DFT results

1. Ti2SrO5 (C2), neutral O vacancy (site 5 of 8), 48-site supercell: HSE06 mean outward relaxation of the nearest neighbours around the defect 0.087 angstrom, largest atomic shift in the host crystal 0.443 angstrom
2. D019 Ir3W, neutral W vacancy, 24-site supercell: r²SCAN mean outward relaxation of the nearest neighbours around the defect -0.001 angstrom, largest atomic shift in the host crystal 0.038 angstrom
3. V2Te3 (R-3c), neutral vanadium-on-Te antisite defect, 30-site supercell: PBEsol mean outward relaxation of the nearest neighbours around the defect -0.282 angstrom, largest atomic shift in the host crystal 0.500 angstrom
4. MoPdP2 (P6_3/mmc), neutral Pd-on-Mo antisite defect, 32-site supercell: r²SCAN mean outward relaxation of the nearest neighbours around the defect -0.006 angstrom, largest atomic shift in the host crystal 0.166 angstrom
5. Al10MoW (P312), neutral W-on-Al antisite defect (site 2 of 5), 36-site supercell: r²SCAN mean outward relaxation of the nearest neighbours around the defect 0.008 angstrom, largest atomic shift in the host crystal 0.043 angstrom
6. Fe2ZnAl (P4/mmm), neutral Zn vacancy, 32-atom cell: r²SCAN mean outward relaxation of the nearest neighbours around the defect -0.057 angstrom, largest atomic shift in the host crystal 0.241 angstrom
7. Pd6Ca2Ge3 (P31m), neutral Pd vacancy (10-fold site), 33-site supercell: r²SCAN mean outward relaxation of the nearest neighbours around the defect -0.027 angstrom, largest atomic shift in the host crystal 0.123 angstrom
8. Co7Mo3W2Nb (R3m), neutral Co vacancy (next to 5 Co, 4 Mo and 3 W), 52-site supercell: r²SCAN mean outward relaxation of the nearest neighbours around the defect -0.043 angstrom, largest atomic shift in the host crystal 0.095 angstrom